First-principles data

[r²SCAN on HSE06 geometries] wurtzite GaN (P6_3mc), silicon dopant on a gallium site complexed with a vacant gallium site, charge -1, spin 1/2, about C1 symmetry, nucleus: Ga with 4 N at 1.94 to 1.96 Å, 4.74 Å from the atom with the most spin (remark: the isotropic part lacks core polarization; in a test radical the isotropic part was over 25% off the all-electron value): isotropic ⁶⁹Ga hyperfine coupling a = 7.93 MHz, axial ⁶⁹Ga hyperfine coupling b (A∥ = a + 2b) = 2.07 MHz